DFT results

Compound & Space group & System & Method & Remark & Surface energy [J/m²] \\
\hline
L10 NiPt & P4/mmm, No. 123 & (201) surface & r²SCAN & - & 2.00 \\
Al7Sb2Te8 & P1 & (10-1) surface & r2SCAN+rVV10 & - & 0.33 \\
Ni$_3$V$_2$O$_8$ & Cmce, No. 64 & (111) surface & r²SCAN & - & 1.15 \\
Ac$_2$O$_3$ & P2$_1$/m, No. 11 & (10$\bar{1}$) surface & r2SCAN+rVV10 & - & 0.94 \\
W$_2$NiRu & Cmcm, No. 63 & (221) surface, spin polarisation off & r²SCAN & - & 3.05 \\
MgIr2Al & P4/mmm & (103) surface & r²SCAN & - & 2.40 \\
Cd$_4$Te$_3$S & I$\bar{4}$2m, No. 121 & (102) surface & r2SCAN+rVV10 & - & 0.40 \\
Y$_2$Cu$_8$InSn & P$\bar{4}$m2, No. 115 & (211) surface & r²SCAN & - & 1.25 \\
CaLaGe$_3$ & Cmcm, No. 63 & (170) surface & GGA-PBEsol & - & 0.69 \\
Na$_2$Sr$_2$(O$_2$)$_3$ & I2$_1$3, No. 199 & (211) surface & r²SCAN & may be polar & 0.74 \\
BaYb$_4$Te$_5$ & R$\bar{3}$m, No. 166 & (0001) surface & r2SCAN+rVV10 & - & 0.96 \\
B$_2$TeO$_6$ & P2$_1$/c, No. 14 & (011) surface & r2SCAN+D4 & - & 1.00 \\
YHfAu$_5$ & P4/nmm, No. 129 & (110) surface & r²SCAN & - & 1.00 \\
LiPd$_2$Al$_3$ & P$\bar{3}$m1, No. 164 & (11$\bar{2}$0) surface & r²SCAN & - & 1.21 \\
CoOsSiP$_7$ & Pc, No. 7 & (010) surface, spin polarisation off & r²SCAN & - & 1.47 \\
TlInSe$_2$ & P6$_3$/mmc, No. 194 & (10$\bar{1}$0) surface & r2SCAN+rVV10 & - & 0.47 \\
AgBiS2 & Pnma & (100) surface & r2SCAN+rVV10 & - & 0.46 \\
ZrNbNi$_6$ & Cmmm, No. 65 & (100) surface, spin polarisation off & GGA-PBEsol & - & 2.49 \\
TaNi$_4$Be & I4/mmm, No. 139 & (116) surface, spin polarisation off & r²SCAN & - & 2.45 \\
MnCo$_5$Pt$_4$ & C2, No. 5 & (11$\bar{1}$) surface & r²SCAN & - & 1.89 \\
ThTaN3 & Pnma & (100) surface & r²SCAN & - & 1.52 \\
MgZnSe$_2$ & P$\bar{4}$m2, No. 115 & (113) surface & r²SCAN & - & 0.62 \\
Zr4Mn3Fe3Co2 & Amm2 & (013) surface & r²SCAN & - & 2.30 \\
Sc3RuCl4 & I4/m, No. 87 & (110)-oriented surface & r2SCAN+rVV10 & - & 0.19 \\